Computed values

We ran r2SCAN on barium titanium oxide [Pnma] and found that its density is 5.16 g/cm³, its E_hull (compound itself excluded from the hull) is 139 meV per atom and its E_coh is 6.32 eV per atom. Experimentally, BaTiO3 (tetragonal, P4mm) has a density of 6.08 g/cm³ (293 K).